Calculated properties

Crystal	Case	Method	Reductive stability limit versus lithium metal [V]	Theoretical Li capacity of the first reduction plateau [mAh/g]
wolframite-type MnMoO₄	metal: Li	DFT (r2SCAN)	2.41	100